- RhCp(CO)2 adsorbed on Rh(111) precovered with 3.8 NH per nm², 1.57 nm² cell: optB88-vdW//rev-vdW-DF2 (remark: the same calculation in rev-vdW-DF2 missed its lab check on clean surfaces; it may split as it lands) coverage-induced change in adsorption energy from the clean surface (positive if weaker) 0.27 eV
- CHOH adsorbed on Ru(0001) precovered with 1.3 PhEt per nm², 1.59 nm² cell, PhEt: ethylbenzene: r2SCAN+rVV10//rev-vdW-DF2 (remark: the same calculation in rev-vdW-DF2 missed its lab check on clean surfaces; an adsorbed state may be short-lived; the clean surface's cell may differ in width) coverage-induced change in adsorption energy from the clean surface (positive if weaker) 0.26 eV